{"compound": "CsTaBr₆", "space_group": "#216", "method": "r2SCAN+rVV10", "volume [Å³ per atom]": 37.0}
{"compound": "MgMn₂(PO₄)₂", "space_group": "#2", "method": "r2SCAN+U shifted to the HSE06 gap", "onset of direct absorption at 1 per μm [eV]": 6.08, "calculated onset above band gap [eV]": 1.12, "onset of direct absorption at 10 per μm [eV]": 7.24, "direct absorption at 589 nm [per μm]": 0.00, "efficiency of an ideal solar cell 0.5 μm thick by direct absorption [%]": 0.0}
{"compound": "Sr₂AuAl₆Si₄", "space_group": "#166", "method": "DFT (r2SCAN)", "states at the Fermi level per eV per atom of its element (Sr 4d)": 0.086, "states at the Fermi level per eV per atom of its element (Au 5d)": 0.030, "states at the Fermi level per eV per atom of its element (Al 3p)": 0.093, "states at the Fermi level per eV per atom of its element (Si 3p)": 0.17}
{"compound": "Mn₂Au₆Zn", "space_group": "#136", "method": "DFT (r2SCAN)", "site moments (Mn) [μB]": 4.23}
{"compound": "Sr₂InTiS₅", "space_group": "#36", "method": "DFT (r2SCAN)", "energy above hull [meV/atom]": 58, "cohesive energy [eV/atom]": 4.55, "density [g/cm³]": 3.95}
{"compound": "Cs₄Ca₃PuCl₁₂", "space_group": "#229", "method": "r2SCAN+rVV10 shifted to the HSE06 gap", "direct absorption at 589 nm [per μm]": 3.5, "efficiency of an ideal solar cell 0.5 μm thick by direct absorption [%]": 26.1}
{"compound": "Pd₅Sb₂Se₂", "space_group": "#12", "method": "DFT (r2SCAN)", "colour CIELAB (L*)": 83, "colour CIELAB (a*)": 0.00, "colour CIELAB (b*)": 5, "colour CIELAB (C*)": 5}
{"compound": "Sc₃Ti", "space_group": "#44", "method": "DFT (r2SCAN)", "magnetic moment [μB per atom]": 0.00}
{"compound": "SrAu₈Zn₄", "space_group": "#139", "method": "DFT (r2SCAN)", "shear modulus [GPa]": 17.0, "Young's modulus [GPa]": 48.6, "Poisson ratio": 0.43, "density [g/cm³]": 13.8, "hydrostatic bulk modulus [GPa]": 111, "universal anisotropy index": 4.9}
{"compound": "BaSrMgNbO₆", "space_group": "#216", "method": "hybrid DFT (HSE06)", "calculated gap of one spin [eV]": 5.49}
{"compound": "Ta₃MnGa₂C₂", "space_group": "#156", "method": "DFT (r2SCAN)", "mean Bader basin volume (Ta) [Å³]": 13.6, "mean Bader basin volume (Mn) [Å³]": 10.5, "mean Bader basin volume (Ga) [Å³]": 18.2, "mean Bader basin volume (C) [Å³]": 10.9}
{"compound": "Y₄CBi₂", "space_group": "#139", "method": "r2SCAN+rVV10", "calculated band gap with spin-orbit coupling [eV]": 0.00}